Calculated properties

Within PBEsol, tetragonal PdCuSn [P4/nmm] is found to have an average volume per atom of 16.4 A^3/atom.
Within evGW@r2SCAN, ZnGeO3 [Pnma] is found to have a computed max. energy gap near EF of 4.766 eV and a computed occupied-unoccupied gap of 4.766 eV.
W4AlSe8 [F-43m] was studied in mBEEF, where its density of states within about 0.4 eV of the Fermi energy equals 0.570 states/eV per atom.
Within HSE06, the (101) surface plane of tetragonal Hf5TiRh4 [P4/mmm] (thickness t = 9.6 Å) (remark: doubtful: it includes the strain energy of another functional's geometry) is found to have a surface energy per unit area of 2.32 J/m^2.
Within PET-OMat-S (machine-learned potential), hexagonal TaWCo4 [P6_3mc] is found to have a B0 of 227 GPa.
Within PET-OMat-S (machine-learned potential), the (11-20) surface plane of rhombohedral Sc2Au4ZnGa [R-3m] (thickness t = 11.5 Å) is found to have a surface energy per unit area of 0.92 J/m^2.
Within HSE06, a (0001) film of TaAlSi (about 11 Å thick, with Ga for the outermost Al) is found to have a computed energy gap of 0.00 eV.
Within PBEsol, tetragonal Ga2Al3As3Sb2 [I-4m2] is found to have an average volume per atom of 25.3 A^3/atom.
tetragonal Cs4TlCl5 [I4] was studied in N12 (remark: doubtful: it includes the strain energy of another functional's geometry), where its ΔEf equals -1.72 eV/atom.
Within r2SCAN, a neutral O vacancy (next to 2 Cd and 4 Mg) in MgCdZnO3 [P2/m] (24-atom cell, from the pure elements) is found to have an E_f of 4.54 eV.
A neutral aluminum vacancy (VAl) (site 2 of 2) in tetragonal In2Al3Sb5 [I-4m2] (30-atom supercell, referenced to the pure elements) was studied in r2SCAN, where its E_f equals 2.97 eV.
NaSnF2Cl [P21/m] was studied in PET-MAD-S 1.6 (machine-learned potential), where its lowest optical-branch frequency at the BZ center (negative for an imaginary mode) equals 34.85 1/cm.
The (010) surface plane of β-RbSiH3 (thickness t = 13.4 Å) was studied in PBEsol, where its surface energy per unit area equals 0.15 J/m^2.
orthorhombic V2W2CN3 [Fmm2] was studied in r2SCAN, where its density of states within about 0.4 eV of the Fermi energy equals 0.294 states/eV per atom.
rhombohedral LiFeHf2O6 [R3] was studied in PBEsol+DMFT, where its largest long-lived d-shell local moment in the paramagnetic state equals 4.720 μ_B and its largest instantaneous d-shell magnetic moment equals 4.746 μ_B.
GaSF [R3m] was studied in HISS, where its computed energy gap equals 5.18 eV.